DFT results

At the DFT (PBEsol) level, V_{O}⁰ (site 7 of 8) in MgFe2P2O8 [P1] (26-site supercell) shows a largest shift of a host atom of 0.188 Å. According to DFT (r2SCAN), F_{i}⁰ in ScMnF5 [C2/c] (28-site supercell) has a largest shift of a host atom of 1.773 Å. At the DFT (r2SCAN) level, H_{i}⁰ in Zr3Nb2N5 [C2/m] (30-site supercell) shows a largest shift of a host atom of 0.160 Å. At the DFT (r2SCAN) level, C_{i}⁰ in ScAsSe [I4/mmm] (30-site supercell) shows a largest shift of a host atom of 0.300 Å. According to hybrid DFT (HSE06), a neutral Cl vacancy in SrInClBr2 [P21/m] (30-atom cell) (remark: doubtful: the cell, or its vacuum, may be too small for this result) has a largest shift of a host atom of 3.158 Å. According to DFT (r2SCAN), a neutral H interstitial in NbWMo2 [P4/mmm] (32-atom cell) has a largest shift of a host atom of 0.071 Å. According to DFT (r2SCAN), B_{i}⁰ in InAl2B3N6 [Cm] (36-site supercell) has a largest shift of a host atom of 1.148 Å. At the DFT (r2SCAN) level, a neutral N interstitial in Ir3RhIn4 [I4/mmm] (32-atom cell) shows a largest shift of a host atom of 0.273 Å. At the hybrid DFT (HSE06) level, a neutral K vacancy in K2BaMnV2O8 [P-3m1] (28-atom cell) shows a largest shift of a host atom of 0.578 Å. At the DFT (r2SCAN) level, C_{i}⁰ in MgAg2Sn [P4/mmm] (32-site supercell) shows a largest shift of a host atom of 0.149 Å. At the DFT (r2SCAN) level, O_{i}⁰ in HfTaNbC3 [P3m1] (48-site supercell) shows a largest shift of a host atom of 0.241 Å. At the DFT (r2SCAN) level, V_{Sr}⁰ in SrYGa [P4/nmm] (24-site supercell) shows a largest shift of a host atom of 0.248 Å. According to r²SCAN+D3(BJ), Cu_{i}⁰ in VPt2Se4Te2 [C2/m] (27-site supercell) has a largest shift of a host atom of 0.290 Å. According to DFT (r2SCAN), a neutral H interstitial in KH [Fm-3m] (32-atom cell) has a largest shift of a host atom of 1.143 Å. At the DFT (r2SCAN) level, V_{Sn}⁰ (next to 1 C) in Sn3Si3CGe5 [Cm] (36-site supercell) shows a largest shift of a host atom of 0.622 Å. According to DFT (r2SCAN), a neutral O interstitial in Y10Sn3As3 [P-62m] (32-atom cell) has a largest shift of a host atom of 0.154 Å. At the DFT (r2SCAN) level, Ta_{i}⁰ in ordered Ta1.75Nb0.25N [P3m1] (48-site supercell) shows a largest shift of a host atom of 0.364 Å. According to hybrid DFT (HSE06), a neutral O interstitial in Li2CO3 [P63/mcm] (36-atom cell) has a largest shift of a host atom of 0.713 Å. According to DFT (r2SCAN), O_{i}⁰ in La2YPt2 [P4/mbm] (30-site supercell) has a largest shift of a host atom of 0.142 Å. According to DFT (r2SCAN), Sb_{i}⁰ in La2Ni4AuSb3 [P-4m2] (30-site supercell) has a largest shift of a host atom of 2.309 Å. According to DFT (r2SCAN), Ta_{i}⁰ in Y2TaNbSi2 [P-4m2] (24-site supercell) has a largest shift of a host atom of 1.893 Å. At the DFT (r2SCAN) level, Ge_{i}⁰ in CoNbGe2 [P4/nmm] (32-site supercell) shows a largest shift of a host atom of 0.986 Å. According to DFT (r2SCAN), F_{i}⁰ in InMnVF6 [P312] (27-site supercell) has a largest shift of a host atom of 0.845 Å. According to DFT (r2SCAN), O_{i}⁰ in FeAg2CuO4 [P2/m] (32-site supercell) (remark: doubtful) has a largest shift of a host atom of 0.515 Å. According to DFT (r2SCAN), a neutral N interstitial in Ca3AsP2 [P-62m] (36-atom cell) has a largest shift of a host atom of 0.261 Å. At the DFT (r2SCAN) level, C_{i}⁰ in Na [Im-3m] (32-site supercell) shows a largest shift of a host atom of 0.496 Å. At the DFT (r2SCAN) level, a neutral Al interstitial in Zn3Al2O6 [R3m] (44-atom cell) shows a largest shift of a host atom of 1.116 Å. According to DFT (r2SCAN), C_{i}⁰ in Fe3Pt4Ni5 [P-4m2] (48-site supercell) has a largest shift of a host atom of 0.136 Å. At the DFT (r2SCAN) level, V_{O}⁰ (4-fold site) in CdZnGeO4 [Cmcm] (28-site supercell) shows a largest shift of a host atom of 0.440 Å. According to DFT (r2SCAN), a neutral N interstitial in HfTa3Nb2N6 [P3m1] (48-atom cell) has a largest shift of a host atom of 0.646 Å. At the DFT (r2SCAN) level, B_{i}⁰ in NbPt3Ni8 [P3m1] (36-site supercell) shows a largest shift of a host atom of 0.650 Å. According to DFT (PBEsol), Rb_{i}⁰ in RbHg2InTe4 [I222] (32-site supercell) has a largest shift of a host atom of 0.469 Å.